Computed values

La4Bi2N2S (space group C2/m, No. 12) by r²SCAN+rVV10 => L* 64, color coordinate a* -2, b* -4, CIELAB chroma C* 5
C7H8O2S (space group P-1, No. 2) by r²SCAN+rVV10 => C 2p orbital occupancy per atom 2.7, centre of gravity of the occupied C 2p states with respect to the top of the valence band -5.13 eV, H 1s orbital occupancy per atom 0.6, centre of gravity of the occupied H 1s states with respect to the top of the valence band -5.45 eV, O 2p orbital occupancy per atom 4.4, centre of gravity of the occupied O 2p states with respect to the top of the valence band -3.91 eV
PuAgZnAs2 (space group P3m1, No. 156) by DFT-r2SCAN => m(Pu) 4.87 μ_B
CsLuF4 (space group Cmcm, No. 63) by DFT-r2SCAN => Lu quadrupolar coupling magnitude 1582 MHz, frequency of the uppermost Lu NQR line 339 MHz